Computed values

1. amorphous InGaZnO4, O atom (bonded to 2 In, 1 Ga and 1 Zn; 2.58 Å from the defect) at an O vacancy (charge +2; the missing O was bonded to 2 Ga and 1 Zn; nearest metals Ga at 2.1 Å, Zn at 2.2 Å, Ga at 2.6 Å, Zn at 3.0 Å and In at 3.2 Å): r²SCAN (remark: such values missed their lab check; a learned potential made the glass) NQCC C_Q for ¹⁷O -3.03 MHz, electric field gradient asymmetry parameter 0.16
2. amorphous In-Ga-Zn oxide (In:Ga:Zn = 2:1:2), O atom (bonded to 2 In and 2 Zn; 3.24 Å from the defect) at an O vacancy holding one H (charge +1; as H on metal; the missing O was bonded to 3 In; nearest metals In at 2.1 Å, In at 2.1 Å, In at 2.6 Å, In at 3.3 Å and Zn at 3.5 Å): HSE06 on r2SCAN geometries (remark: such values missed their lab check; a learned potential made the glass) NQCC C_Q for ¹⁷O 3.59 MHz
3. amorphous InGaZnO_x (In/Ga/Zn molar ratio 4/2/3), O atom (bonded to 2 In and 2 Zn; 3.57 Å from the defect) at an O vacancy holding two H (charge +2; as one H on metal and a hydroxyl; the missing O was bonded to 4 In; nearest metals In at 2.1 Å, In at 2.3 Å, In at 2.6 Å, In at 2.6 Å and In at 3.3 Å): LAK on r2SCAN geometries (remark: such values missed their lab check; a learned potential made the glass) NQCC C_Q for ¹⁷O -4.04 MHz
4. amorphous InGaZnO_x (In/Ga/Zn molar ratio 5/1/6), O atom (bonded to 2 In and 1 Zn; 3.73 Å from the defect) at interstitial H (charge -1; as a hydroxyl; nearest metals In at 2.5 Å, In at 2.6 Å, Zn at 2.6 Å, Zn at 2.7 Å and In at 2.9 Å): r²SCAN (remark: such values missed their lab check; a learned potential made the glass; it may ionize in a larger cell; metals trap two of the electrons, and in HSE06 such forms are almost never as stable as charge +1; includes a lasting rearrangement of the glass) NQCC C_Q for ¹⁷O 3.40 MHz, electric field gradient asymmetry parameter 0.34